crystal; system; theory; remark; shortest Br(adsorbate)-Al(surface) bond length [Å]; shortest Ti(adsorbate)-O(surface) bond length [Å]; maximum adsorption-induced Br–Ti bond length change [Å]
TiBr4 adsorbed on bare α-Al2O3(0001); coverage 0.73 per nm², intact; r²SCAN+rVV10; partly dissociated, with a bond stretched by over 18%; 2.38; 1.97; 0.502